Simulation summary

Calculations on an O atom (bonded to 2 In and 1 Ga at 1.89 to 2.20 Å) in amorphous InGaZnO4 with a low mass density of 5.53 g cm⁻³ (sample 1, generated by quenching, no defect introduced) with HSE06 on r2SCAN geometries (remark: such values missed their lab check; a learned potential made the glass) yield an oxygen-17 quadrupolar coupling C_Q of 5.33 MHz.